Calculated properties

[DFT-PBEsol] CoFe5(11-20) surface [P-3m1, #164], 7.9 Å film: net spin moment = 2.41 Bohr magnetons per atom
[r2SCAN+rVV10] 2H delafossite AlAgO2, copper on the silver site, 1 in 8: energy of substitution = -0.20 eV
[mBEEF] Ca2SiTe4 [Cmmm]: density of electronic states g(E) within roughly 0.4 eV on either side of the Fermi level = 0.126 states/eV per atom
[DFT (LDA)] Mo2Zn3O9 [P21/m, #11], lead on the molybdenum site (site 2 of 2), 1 in 4 (remark: doubtful: the moment doesn't fit the electron count, so bands are partly filled on this k-mesh): net magnetic moment of the simulation cell (spin only) = 1.136 μ_B, largest local magnetic moment (spin contribution) = 0.540 μ_B